Formula  Symmetry  System  Theory  Result
rhombohedral C4 Hf1 Nb2 Ta1  R3m  constrained to the HfNb2VC4 lattice  LDA  density of states within about 0.2 eV of the Fermi level 0.293 states/eV per atom
hexagonal Mo1 P1  P6_3/mmc  initial structure: NiAs type  LDA  density of states within about 0.2 eV of the Fermi level 0.431 states/eV per atom; mean Fermi velocity 5.892 10⁵ m/s
orthorhombic C1 Nb1 Si1 Sn1  Pmm2  -  r2SCAN  density of states within about 0.2 eV of the Fermi level 0.567 states/eV per atom; mean Fermi velocity 3.654 10⁵ m/s
tetragonal Al2 Ni1 Rh1  P4/mmm  -  PBEsol  density of states within about 0.2 eV of the Fermi level 0.442 states/eV per atom; mean Fermi velocity 4.482 10⁵ m/s